First-principles data

At the r2SCAN+rVV10 level, Mo on In's site in In3AlAs4 in P-43m (an ordered alloy) shows a r_min(Mo–As), charge state q = +1 of 2.49 Å and a Mo displacement from the ideal lattice site, charge state +1 of 0.01 Å.